Calculated properties

1. Co1 Ga1 La2 O6 in R-3, no. 148, temperature: 300: Boltzmann equation in r2SCAN+U mean lattice thermal conductivity in r2SCAN+U at 300 K 3.34 W/(m K)
2. tungsten dioxide in P6_3/mmc, no. 194, temperature: 300: Boltzmann equation in r2SCAN+U+rVV10 mean lattice thermal conductivity in r2SCAN+U at 300 K 171.3 W/(m K)